DFT results

cubic BPd3Yb (space group Pm-3m) by AM05 => D(E) averaged from about 0.2 eV below to about 0.2 eV above E_F 3.420 states/eV per atom
orthorhombic Ba2GaSe (space group Cmcm) by r2SCAN meta-GGA => atomic volume 37.1 Å³/atom
hexagonal NSnY2 (space group P63/mmc) by PET-MAD-S 1.6 (machine-learned potential) => atomic volume 20.7 Å³/atom
tetragonal AgSiZr (space group I4/mmm) by DFT (PBEsol) => atomic volume 17.3 Å³/atom
monoclinic AsCo3P2Sc6 (space group C2), P = 5 GPa by r2SCAN meta-GGA => longest Sc bond length in the first coordination shell 2.816 Å, relative volume change -3.979 %
monoclinic HgMn2PbTe4 (space group C2/m), at the lattice parameters of HgPbZn2Te4 by DFT (PBEsol) => magnetic moment 1.05 μB/atom
triclinic C2N2Se2Sn (space group P-1) by G0W0+BSE => E_B of the lowest-lying direct exciton 0.480 eV, n_BSE(589 nm) 2.577
monoclinic C5H8S3 (space group C2/c) by HSE06+D3 => mass density 1.399 g cm⁻³, mean NN distance 1.238 Å, cell parameter a 11.64 Å, b lattice parameter 7.733 Å, cell length c 9.208 Å, interaxial angle β in the conventional cell 109.8 deg
Ti2W3Ni (space group C2) by MACE-MPA-0 (machine-learned potential) (remark: doubtful) => atomic volume 15.5 Å³/atom
trigonal F6NiRu (space group P312), uniaxially strained by -3% along [1-100] by MACE-MPA-0 (machine-learned potential) => atomic volume 11.9 Å³/atom
rhombohedral C5TiV4 (space group R-3m), +1% isotropic strain within the (0001) plane by PET-OMAD-S (machine-learned potential) => ΔE vs. the undeformed cell 2.756 meV/atom, mean in-plane stress σ_∥ (positive = tensile) 4.948 GPa
tetragonal BaGe2Mn2 (space group I4/mmm) by r2SCAN meta-GGA => theoretical E_gap 0.00 eV
trigonal AlCuNiSc (space group P-3m1) by HSE06 hybrid DFT => D(E) averaged from about 0.2 eV below to about 0.2 eV above E_F 0.458 states/eV per atom
monoclinic C4H3Cl2NS (space group P21/c), P = 3 GPa by r2SCAN+D3(BJ) => m_e* 1.39 mₑ
TaTi2C (space group Cmmm) by r2SCAN meta-GGA => atomic volume 14.4 Å³/atom
hexagonal Ge2Mg4PdPt (space group P-6m2) by PET-OMat-S (machine-learned potential) => atomic volume 18.1 Å³/atom
tetragonal C2HfNb (space group P4/mmm) by r2SCAN+rVV10 => atomic volume 11.7 Å³/atom
Zr3PdNi3As4 (space group Pm) by SOGGA => formation energy from the elements -0.88 eV/atom
rhombohedral Co4FeGa3 (space group R-3m), -3% biaxial strain parallel to (0001), zero out-of-plane strain by r2SCAN meta-GGA => theoretical E_gap 0.00 eV
monoclinic As2Ga2In3Sb3 (space group Cm) by vdW-DF2 (remark: doubtful: it includes the strain energy of another functional's geometry) => formation energy from the elements -0.10 eV/atom
Pd12AuSn3 (space group P4/mmm), -1% uniaxial strain along [001] by SOGGA => atomic volume 15.3 Å³/atom
monoclinic Nb2Re2S7Te (space group Pm), uniaxially strained by +0.5% along [010] by r2SCAN+D3(BJ) => atomic volume 19.3 Å³/atom
trigonal Se6Ti2Zr (space group P-31m) by DFT-LDA => D(E) averaged from about 0.2 eV below to about 0.2 eV above E_F 0.277 states/eV per atom
NbWMn2 (space group Fm-3m) by MACE-MPA-0 (machine-learned potential) => G_VRH 86.74 GPa, polycrystalline Young's modulus (Hill) 234.5 GPa, second-order elastic constant C11 404.1 GPa, second-order elastic constant C12 192.9 GPa, second-order elastic constant C44 76.03 GPa, Poisson's ratio (Voigt–Reuss–Hill average) 0.352